Calculated properties

- NiK₂O₂ (space group #139): r²SCAN formation enthalpy -1.3 eV per atom
- Sn₂CdPbSe₄ (space group #47): r²SCAN formation enthalpy -0.5 eV per atom
- Ag₁₂Cu₂Zn (space group #71): GGA-PBEsol formation enthalpy 0.0 eV per atom
- BaGa₂O₄ (barium gallate) (space group #182): WC (remark: doubtful: it includes the strain energy of another functional's geometry) formation enthalpy -2.1 eV per atom
- CuPtZr₄ (space group #97): r²SCAN formation enthalpy -0.5 eV per atom
- CuScCaSe₃ (space group #11): MACE-MPA-0 (machine-learned potential) formation enthalpy -1.4 eV per atom
- K2AsOF5 (space group I4mm): r²SCAN formation enthalpy -2.6 eV per atom
- ZnRh₅Mo₄ (space group #123): PET-MAD-S 1.6 (machine-learned potential) formation enthalpy -0.2 eV per atom